Calculated properties

Formula, Case, Method, Remark, Result
clean m-HfO₂(1̄11), "surface O atom (bonded to 2 Hf, and to S of the adsorbate; 0.2 Å above the adsorbate-free surface's top heavy atom) beside reacted SOCl2 (split into ClOS (on Hf and O) and Cl (on Hf)), surface coverage 0.76 nm⁻²", r2SCAN ΔSCF on r2SCAN+rVV10 geometries, "its lab check passed, but had no case like this; other products may be lower", "O 1s binding energy (referenced to the vacuum level of the adsorbate-free surface, calibrated to one measured line) 538.01 eV; EB(O 1s) − EB(substrate O 1s) 2.52 eV; initial-state part of BE(O 1s) − BE(substrate O 1s) 1.98 eV; core-hole screening contribution to the O 1s BE shift relative to the substrate signal 0.54 eV"
clean GaN(101̄0) surface, "recoil ejection of N from the surface, PKA: outermost N with 3 N–Ga bonds to the surface, E_PKA = 8.135 eV, direction: outward normal, cell: 0.99 nm², temperature: 0 K, one trajectory", r2SCAN molecular dynamics, -, strongest attractive force pulling the nitrogen atom back towards the surface 5.65 eV/Å; height gained by the nitrogen atom at the force maximum 1.07 angstrom; zenith angle of the direction of travel as the ejected N clears the surface 51 degrees; kinetic energy of N parallel to the surface at the moment of escape 0.57 eV; kinetic energy Ek of the slab as the nitrogen atom comes free of the surface 0.40 eV; displacement of the most displaced slab atom as the nitrogen atom clears the surface 0.69 angstrom
structurally amorphous Ni₃₆Al₂₄O₄₀, "melt-quenched, collinear ferromagnetic initialisation", DFT-PBEsol, "its elements have begun to separate, so it may depend on the cell's size; one sample has a void; a learned potential made the glass", Al–Al distance of closest approach 2.56 angstrom; shortest Al–Ni distance 2.28 angstrom; shortest Al–O distance 1.70 angstrom; Ni–Ni distance of closest approach 2.20 angstrom; shortest Ni–O distance 1.79 angstrom; O–O distance of closest approach 2.36 angstrom
the gas-phase dissociative ionization e⁻ + SiCl2(NMe2)2 → SiCl(NMe2)2 + Cl⁺ + 2 e⁻, -, CCSD(T)//ωB97X-D3(BJ), not checked against measurements, minimum energy thermochemically required for the reaction at 0 K 17.83 eV